{"formula": "Y2Se3", "sg": "No. 167", "xc": "PET-OMat-S (machine-learned potential)", "second-order elastic constant C44 [GPa]": 26.39, "VRH Poisson's ratio": 0.336, "isotropic aggregate VP [km s⁻¹]": 4.281, "isotropic aggregate VS [km s⁻¹]": 2.127, "Debye temperature from elastic constants [K]": 231.0}
{"formula": "CdZn2STe2", "sg": "No. 156", "xc": "Stillinger-Weber (force field)", "second-order elastic constant C44 [GPa]": 24.60, "VRH Poisson's ratio": 0.303, "isotropic aggregate VP [km s⁻¹]": 4.198, "isotropic aggregate VS [km s⁻¹]": 2.231, "Debye temperature from elastic constants [K]": 246.9}